Calculated properties

Compound & System & Functional & Remark & Result \\
\hline
α-AlF3(01-12) with a single AlF3 ad-unit & reaction Al(SCH3)3* → Al(SCH3)3(g) at the added Al atom (originally bonded to 5 F), 1.92 nm² cell & r²SCAN+rVV10 & not checked against measurements & energy cost of releasing the etch product from the surface into the gas phase 3.73 eV \\
CH3* on the Si-terminated RhSi(011) surface (MnP structure type, axes b < a < c) & - & detailed balance with unit sticking on RPBE//rev-vdW-DF2 & the same calculation in rev-vdW-DF2 missed its lab check on binding energies & log10(kd/s⁻¹) for desorption at 200 °C -6.7; log10(kd/s⁻¹) for desorption at 300 °C -2.8; log10(kd/s⁻¹) for desorption at 400 °C -0.1 \\
the gas-phase dissociation Ni(CO)3(N2)⁻ (in loosely held pieces) → Ni(CO)3⁻ + N2 & - & ωB97M-V//ωB97X-D3(BJ) & not checked against measurements & ΔE_diss(0 K) 0.06 eV \\
gaseous IrBr(CO)3⁻ & doublet, anion of: bromotricarbonyliridium & ωB97X-D3(BJ) & - & max. bond angle C-Ir-C 158 ° \\